First-principles data

* reaction SiClCH₂CHCH₂* → SiCH₂CHCH₂* + Cl* on CoSi₂(110): non-spin-polarized r²SCAN+rVV10//rev-vdW-DF2 (remark: the same calculation in rev-vdW-DF2 missed its lab check; these minima needn't be the lowest) forward energy barrier measured from the nearest reactant-side minimum along the reaction path 0.344 eV, activation energy for the back reaction from the local minimum just after the saddle point 0.630 eV